Simulation summary

According to r²SCAN, an In atom (bonded to 5 O at 2.08 to 2.20 Å) in InGaZnO₄ in a low-density amorphous state at 4.75 g/cm³ (defect-free, quenched sample 1) (remark: such values missed their lab check, which had only other elements; a learned potential made the glass) has a quadrupole coupling constant C_Q of ¹¹⁵In of 233 MHz and an electric field gradient asymmetry parameter of 0.83.